1. Ga-doped rutile TiO2 with 1 Ga replacing Ti and 1 interstitial Li per 16 formula units, lowest arrangement found, stress-free, space group Cm: r2SCAN+rVV10 (remark: not checked against measurements; the rutile cell can't hold a distortion that may lower it) average Ti bond length 1.946 Å, minimum bond length around Ti 1.810 Å, effective coordination number (ECN) of titanium 5.7, greatest distance of any Ti atom from its ideal site 0.27 Å, average Ga bond length 1.972 Å, minimum bond length around Ga 1.969 Å
2. anatase TiO2 with 1 P for Ti and 1 N for O in 16 formula units, lowest arrangement found, stress-free, space group P1: r2SCAN+rVV10 (remark: not checked against measurements) average Ti bond length 1.939 Å, effective coordination number (ECN) of titanium 5.7, average P bond length 1.570 Å, effective coordination number (ECN) of phosphorus 4
3. Si/Ti co-substituted Pca2₁ HfO2 (Si on 3.12% of cation sites, Ti on 3.12% of cation sites), stress-free, one quasi-random Hf30SiTiO64 cell: r2SCAN+rVV10 average bond length of Ti 1.997 Å